Ti5MoCo4 (space group P4/mmm) was studied in LDA, where its D(E) averaged from about 0.2 eV below to about 0.2 eV above E_F equals 1.034 states/eV per atom.
Within LDA, Hf2GaN (space group P63/mmc) (+1.5% uniaxial strain along [1-100], other dimensions held) (remark: doubtful) is found to have a D(E) averaged from about 0.2 eV below to about 0.2 eV above E_F of 0.307 states/eV per atom.
Within r2SCAN, Sc₂RhZn (space group #123) is found to have a D(E) averaged from about 0.2 eV below to about 0.2 eV above E_F of 0.521 states/eV per atom.
Within r2SCAN, orthorhombic PtSi ([010], [100] shear strain component = +4.5%) is found to have a D(E) averaged from about 0.2 eV below to about 0.2 eV above E_F of 0.231 states/eV per atom, a ΔE vs. the undeformed cell of 5.099 meV per atom and a shear component of the stress tensor of 2.359 GPa.
Within vdW-DF-cx, NbVN₂ (space group #44) ([001] axis strained by +2.4%, remaining dimensions unchanged) is found to have a D(E) averaged from about 0.2 eV below to about 0.2 eV above E_F of 0.160 states/eV per atom and a ⟨v_F⟩ of 2.621 10⁵ m/s.
Within LDA, TaNb5Fe2 (space group I4/mmm) is found to have a D(E) averaged from about 0.2 eV below to about 0.2 eV above E_F of 0.831 states/eV per atom, a spin polarization near E_F of 4.11 % and a maximum local spin moment of 0.567 Bohr magnetons.
Within PBEsol, TaNi₅ (space group #216) (-2.4% strain applied along the [111] axis) is found to have a D(E) averaged from about 0.2 eV below to about 0.2 eV above E_F of 0.730 states/eV per atom, a ΔE vs. the undeformed cell of 7.024 meV per atom and a longitudinal stress in uniaxial tension (+) or compression (−) of -8.297 GPa.
Within HSE06, Zr₂InAlC (space group #123) is found to have a D(E) averaged from about 0.2 eV below to about 0.2 eV above E_F of 0.536 states/eV per atom.